Calculations on interstitial O near the interface of amorphous ZrO2 on amorphous Al2O3 (2.7 Å into the amorphous Al2O3 from interface 1, bonded to 1 Al + 1 O at charge +2, bonded to 2 Al + 1 Zr at charge -2) with HSE06 hybrid DFT (remark: one site in one model; shallow levels aren't counted; its depth differs with its charge) yield a stable defect charge at EF − EV = 0, with EV that of a-ZrO2 of 2 e and a stable defect charge for the Fermi level at the bottom of the conduction band of amorphous ZrO2 of -2 e.